First-principles data

compound, space group, case, method, E_vac − E_VBM [eV], experiment
Li2HCl, R-3m, "(11-20) surface, 8.3 Å film", r2SCAN, 5.5, -
Na2Be2O3, #14, "(001) face, 9.8 Å film", HSE06@PBE, 6.0, -
PdSeS, #29, "(100) face, 5.8 Å film", PBE, 5.3, -
4H-zinc sulfide, -, "(10-10) face, 10.0 Å film", PBEsol+D3, 5.9, ZnS (phase not stated): ionisation energy 7.5 eV (photothreshold)
GeSi2, #12, "(001) face, 19.2 Å film, hydrogen-capped", PBE, 4.5, -
brucite (MgH2O2), -, "ultrathin sheet, 5 layers", HSE06@PBE, 5.9, -
ordered Ga0.5Al0.5As, #156, "(11-20) face, 16.0 Å film", r2SCAN, 5.4, -
Cd2ZnS2Se, #44, "(100) face, 6.1 Å film", HSE06@PBE, 6.5, -